First-principles data

crystal & space group & method & remark & θ$_D$ from elastic constants [K] \\
\hline
TiLi$_2$ & P6/mmm & BEEF-vdW & - & 378.9 \\
NaInSnF6 & P312 & HSE06 & - & 179.6 \\
TaNb$_2$Pt$_3$Al$_6$ & Cmmm & PET-OMat-S (machine-learned potential) & - & 323.4 \\
Mg$_3$CdZn$_4$Te$_8$ & P3m1 & PBEsol & - & 193.1 \\
In$_4$NP$_2$As & Cm & PBEsol & - & 280.9 \\
Ti$_2$TaNi & P4/mmm & PBEsol & doubtful: it relaxed to a cell whose proportions differ from the given one's by over 8% & 268.9 \\
Pd$_2$AlSn$_3$ & Pn$\bar{3}$m & HSE06 & - & 227.9 \\
CdMgSSe & P$\bar{4}$m2 & PBEsol & - & 227.7 \\
NiAlP & F$\bar{4}$3m & AM05 & - & 459.3 \\
CaNbSbO$_6$ & Cm & PBEsol & - & 438.5 \\
Cs2Pt3Se4 & Fmmm & PBEsol & - & 115.8 \\
Al$_5$N$_3$PAs & Imm2 & PET-OMAD-S (machine-learned potential) & - & 559.9 \\
BaPdZnAl & R3m & HSE06 & - & 196.8 \\
Ba$_2$AgAs & R$\bar{3}$m & r2SCAN & - & 155.9 \\
CdZn5S4Se2 & P3m1 & PBEsol & - & 294.0 \\
Ba$_2$Ag$_2$SeTeCl$_2$ & P4mm & HISS+SOC & - & 190.1 \\
Ta6MoRh & Cmmm & PBEsol & - & 293.9 \\
MgSnSbBi & R3m & PBEsol & - & 121.8 \\
SrCa$_2$S$_3$ & P$\bar{3}$m1 & GAM & - & 396.2 \\
In$_4$SiGe$_3$O$_{14}$ & R$\bar{3}$m & MACE-MPA-0 (machine-learned potential) & - & 524.6 \\
CSi$_2$ & I$\bar{4}$m2 & r2SCAN & - & 834.5 \\
LaSb$_2$O$_4$Br & P4/mmm & vdW-DF-cx & - & 331.8 \\
MgScSi2 & P4/mmm & HISS & - & 463.8 \\
TiSi$_5$C$_6$ & R3 & GFN1-xTB (tight binding) & - & 826.2 \\